Simulation summary

With r2SCAN, we obtain for the neutral Ga_Sb defect (site 3 of 4) in InGa4AlSb6 (#8) (calculated in a cell of 36 atoms) a mean outward shift of the defect site's first shell of neighbours of -0.164 Å and a largest shift of a host atom of 0.232 Å.